InGaZnO4 in a low-density amorphous state at 5.53 g/cm³, In atom (bonded to 5 O at 2.05 to 2.38 Å), defect-free, quenched sample 3 by HSE06 on r2SCAN geometries (remark: such values missed their lab check, which had only other elements; a learned potential made the glass) => ¹¹⁵In quadrupole coupling C_Q (eQV_zz/h) 159 MHz